Simulation summary

V_P + F near the interface of In0.5Ga0.5As strained to the in-plane lattice of InP(001) (2.3 Å into the InP from interface 1) was studied in HSE06 hybrid DFT (remark: one site in one model; not checked against measurements), where its binding energy (positive if bound) relative to interstitial F 6.4 Å into the InP (Fermi level at the VBM of In0.5Ga0.5As) equals 2.20 eV and its binding energy (positive if bound) relative to interstitial F 6.4 Å into the InP (Fermi level at mid-gap of In0.5Ga0.5As) equals 1.68 eV.